{"compound": "elemental nitrogen", "space_group": "P42/mnm", "system": "P = 1 GPa", "method": "MVS", "remark": "doubtful", "reciprocal of the direction-averaged inverse hole effective mass [m_0]": 4.912}
{"compound": "Hf3Pt", "space_group": "Pm-3n", "method": "WC", "DOS near E_F (about ±0.2 eV) [states/eV per atom]": 1.133}
{"compound": "KHgBr3", "space_group": "Pm-3m", "method": "PET-OMAD-S (machine-learned potential)", "lowest zone-center optical phonon frequency (negative if imaginary) [cm^-1]": -32.23}
{"compound": "Hg2Be2SeTe3", "space_group": "P3m1", "method": "HSE06", "theoretical bandgap energy [eV]": 0.5}
{"compound": "La3O", "space_group": "P6322", "method": "HSE06", "lowest zone-center optical phonon frequency (negative if imaginary) [cm^-1]": 50.48}
{"compound": "CsNa2NbSe4", "space_group": "I-42m", "method": "LDA", "ΔE_f [eV per atom]": -1.0}
{"compound": "Zr4MoN5", "space_group": "R-3m", "method": "PBEsol", "cell volume per atom [Å3/atom]": 11}
{"compound": "Mg2Cd3S3Se2", "space_group": "Imm2", "system": "+0.5% uniaxial strain along [001]", "method": "PBEsol0", "theoretical lowest direct band-gap energy E_dir [eV]": 2.890}
{"compound": "Sn5Te6", "space_group": "R-3m", "method": "vdW-DF-cx", "ΔE_f [eV per atom]": -0.3}
{"compound": "PbZn2O3", "space_group": "Immm", "system": "P = 2.5 GPa", "method": "r2SCAN", "theoretical bandgap energy [eV]": 2.1}
{"compound": "FeCo4AgGa2", "space_group": "P4/mmm", "method": "MACE-MPA-0 (machine-learned potential)", "lowest zone-center optical phonon frequency (negative if imaginary) [cm^-1]": 91.68}
{"compound": "Li4CuBr5", "space_group": "R3m", "system": "+2% uniaxial strain along [11-20]", "method": "HSE06", "theoretical lowest direct band-gap energy E_dir [eV]": 3.329, "E_strained − E_unstrained [meV atom⁻¹]": 0.407, "longitudinal stress in uniaxial tension (+) or compression (−) [GPa]": 0.473}